DFT results

We ran LDA on Sr2CdI6 [P-31m] (at 3 GPa) and found that its V/N is 35 Å3/atom.